First-principles data

HSE gives a nearest-neighbor Ge(C)–O(C) pair in diamond (C) (charge +1, spin 1/2, about Cs symmetry, nucleus: C with 4 C at 1.53 to 1.55 Å, 2.33 Å from the atom with the most spin) a ¹³C hyperfine tensor eigenvalue with the smallest absolute value of 25.1 MHz, a ¹³C hyperfine tensor eigenvalue with the second-largest absolute value of 25.7 MHz, a ¹³C hyperfine principal value Azz (largest in magnitude) of 36.4 MHz and a core contribution to A_iso(¹³C) of -3.04 MHz.

HSE gives a nearest-neighbor B(C)–Sc(Si) pair in 4H-SiC (4H polytype, charge -1, spin 1/2, on the hexagonal site of C and the quasi-cubic site of Si, about Cs symmetry, nucleus: C with 4 Si at 1.86 to 1.90 Å, 2.82 Å from the atom with the most spin, mean of 2 alike) a ¹³C hyperfine tensor eigenvalue with the smallest absolute value of 21.0 MHz, a ¹³C hyperfine tensor eigenvalue with the second-largest absolute value of 21.1 MHz, a ¹³C hyperfine principal value Azz (largest in magnitude) of 34.1 MHz and a core contribution to A_iso(¹³C) of -4.08 MHz.